{"formula": "Ta2MoH2", "sg": "I-4m2", "xc": "r2SCAN", "highest vibration at Γ, without the longitudinal shift [cm⁻¹]": 1497, "lowest optical vibration [cm⁻¹]": 138, "frequency of H in step with its own copies [cm⁻¹]": 1283}